DFT results

additional calcium atom in the amorphous Ta₂O₅ matrix, Fermi level at mid-gap by DD-PBE0 on r²SCAN geometries (remark: not checked against measurements; a learned potential made the glass) => energetically favoured charge state 2 e
additional barium atom in the amorphous Al₂O₃ matrix, Fermi level at mid-gap by r²SCAN+rVV10 on r²SCAN geometries (remark: not checked against measurements; a learned potential made the glass) => energetically favoured charge state 2 e
an extra In atom in amorphous SiO2 of ordinary density, built by bond switching, Fermi level at mid-gap by DD-PBE0 on r²SCAN geometries (remark: not checked against measurements; the glass is a bond-switching model) => energetically favoured charge state 1 e
silicon carbide in #186, nickel replacing silicon at the carbon-core 30° Shockley partial basal dislocation, 4H polytype, Burgers vector 1/3⟨1-100⟩, line along ⟨11-20⟩, glide plane (0001), core structure: glide set, with its core atoms paired along the line, one defect per 12.3 Å of line by HSE06 on r²SCAN geometries (remark: not checked against measurements) => most stable charge state at the dislocation core with the Fermi level at mid-gap -1 e, ground-state charge of the defect in bulk material away from the dislocation, E_F at the middle of the band gap -1 e, ε(0/-1) − E_VBM,bulk at the core 1.18 eV, bulk defect level (+1/0) above E_v 0.40 eV, bulk defect level (0/-1) above E_v 0.82 eV, bulk defect level (-1/-2) above E_v 2.28 eV
gallium arsenide in #216, O_As substitutional defect at a 30° Shockley partial with Ga core, Burgers vector 1/6⟨112⟩, line along ⟨110⟩, glide plane (111), core structure: glide set, with its core atoms paired along the line, one defect per 16.0 Å of line by HSE06 on r²SCAN geometries (remark: not checked against measurements) => most stable charge state at the dislocation core with the Fermi level at mid-gap 1 e, ground-state charge of the defect in bulk material away from the dislocation, E_F at the middle of the band gap 1 e, bulk defect level (+1/-1) above E_v 0.96 eV
additional aluminum atom in the amorphous Ta₂O₅ matrix, Fermi level at mid-gap by DFT-r2SCAN (remark: not checked against measurements; a learned potential made the glass) => energetically favoured charge state 3 e
additional magnesium atom in the amorphous TiO₂ matrix, Fermi level at mid-gap by DD-PBE0 on r²SCAN geometries (remark: not checked against measurements; a learned potential made the glass) => energetically favoured charge state 2 e
an extra Na atom in fluorosilicate glass (SiOF) with 7% F, Fermi level at mid-gap by DD-PBE0 on r²SCAN geometries (remark: not checked against measurements; the glass is a bond-switching model) => energetically favoured charge state 1 e